Computed values

Q: What does DFT-r2SCAN give for a (100) film of Ta4Rh5 (about 8 Å thick ({110} on the underlying cubic axes), with Co for the outermost Rh) (remark: doubtful)?
A: The net magnetic moment is 0.4 μB per atom.

Task: estimate the DFT-PBEsol result for the (110) facet of Mn3Cd2O8 [C2/m, No. 12] (10.0-Å-thick slab) (remark: not the ground state).
Answer: net magnetic moment 0.7 μB per atom